1. W2N (I41/amd), Cu in an interstitial position: r²SCAN (remark: not checked against measurements; the host's order may not be its lowest; the ideal crystal is unstable in this method; it pushes an atom of N off its site) solution energy (against bulk Cu) 4.22 eV
2. a-SiO2 with OH:Si = 1:6 (Si36O75H6 cell), one CO molecule: r2SCAN on r2SCAN+rVV10 geometries (remark: not checked against measurements; the glass is a bond-switching model; in some cells one of the path's saddles is unconfirmed, so the barrier may be too low, or what the saddle joins is unconfirmed, or the top is approximate, as no saddle converged) barrier to permeation (highest point of the easiest path through the glass, relative to the free gas, median over 5 cells) 0.86 eV, barrier to diffusion (highest point of the easiest path through the glass, relative to the lowest site, median over 5 cells) 0.95 eV
3. PhSH adsorbed on amorphous Al2O3 with 7.2 OH per nm², coverage 0.90 per nm², intact: HSE06-D3//r2SCAN+rVV10 (remark: not checked against measurements; one small patch, and a learned potential made the glass; the surface is metastable, as it has a lower form) adsorption energy (negative if bound) -1.21 eV
4. dissociative attachment of a free electron to an isolated ReI molecule producing Re and I⁻: ωB97M-V//ωB97X-D3(BJ) (remark: not checked against measurements; a ground state's spin is unsure) thermochemical threshold energy at 0 K -1.23 eV
5. amorphous Si3N4 with 4.3 NH2 and 4.3 NH per nm², carrying the product of Ru(tmm)(CO)3 → Ru(tmm)(CO)2* + CO, H2 adsorbed, 1.16 nm² cell: optB88-vdW//r2SCAN+rVV10 (remark: not checked against measurements; one patch of a glass that a learned potential made; the slab has a lower form) molecular adsorption energy (negative if bound) -0.12 eV
6. pseudomorphic Cu on fcc Co(110), 2 monolayers: r2SCAN+rVV10 work function 4.30 eV, shortest distance from the first layer to substrate Co 2.52 Å, Bader charge per atom of the first layer -0.08 e, magnitude of the top layer's Hirshfeld spin moment per atom 0.03 μB, top layer's d-band centre relative to the Fermi level -2.50 eV
7. zinc-blende GaP, Ga-site Cu, in its lowest form at each charge: DD-r2SCAN (remark: not checked against measurements) lowest principal value of the elastic dipole (positive if it expands the crystal) (charge -1, Fermi level at the valence band top) -6.4 eV, middle principal value of the elastic dipole (positive if it expands the crystal) (charge -1, Fermi level at the valence band top) -1.2 eV, highest principal value of the elastic dipole (positive if it expands the crystal) (charge -1, Fermi level at the valence band top) -1.2 eV
8. zinc-blende ZnS (F-43m), complex formed by H in an interstitial position and Zn-site Na, charge 0, C3v symmetry, atom: the defect's H, with 1 S as neighbours: r²SCAN single-atom (Einstein) wavenumber (stiffest axis, with all other atoms held) 2585 cm-1, single-atom (Einstein) wavenumber (middle axis, with all other atoms held) 501 cm-1, single-atom (Einstein) wavenumber (softest axis, with all other atoms held) 497 cm-1
9. amorphous HfO2 with 6.7 OH per nm², Cl atom (bonded to Hf of the surface) of reacted HCl (split into Cl (on Hf) and H (on O)), coverage 0.84 per nm²: PBEsol ΔSCF on r2SCAN+rVV10 geometries (remark: its lab check passed, but had no case like this; one small patch, and a learned potential made the glass; other products may be lower) core-level Cl 2p3/2 binding energy (from the vacuum level of the adsorbate-free surface, calibrated to one measured line) 203.01 eV
10. Pt5/Al(111), lowest form found, unreacted with the surface: GGA-PBEsol (remark: the same calculation in r2SCAN+rVV10 missed its lab check; a larger cell may hold a lower, longer shape; rests on an intact structure that is metastable against reacting with the surface; the program warned about an electronic state) binding energy per atom against free atoms (positive if bound) 6.92 eV
11. Sb-substituted In2O3 (Ia-3, 3.12% of In atoms replaced, dopant density 9.5×10²⁰ cm⁻³), periodic array of neutral dopants, site beside 6 O, at the undoped r2SCAN lattice, site symmetry -3, no spin-orbit coupling: LAK on r2SCAN geometries (remark: not checked against measurements; another form is close in energy, and other methods may prefer it) band velocity relative to the undoped band's (corrected for the array's band folding, at the Fermi surface) 0.99, spectral weight kept by the unfolded band (at the Fermi surface) 87 %, share of the band on Sb (at the Fermi surface) 6.3 %, share of the band on the replaced atom before doping (at the Fermi surface) 1.8 %
12. baddeleyite (ZrO2), complex formed by Zr-site Mg and O-site C, charge +4, at a 3-fold site of O, C1 symmetry, local vibrational mode: the 3rd highest of 3, mostly of atoms other than the defect's C: HSE06 at r2SCAN's lattice (remark: its lab check passed, but had no case like this) harmonic wavenumber 1127 cm-1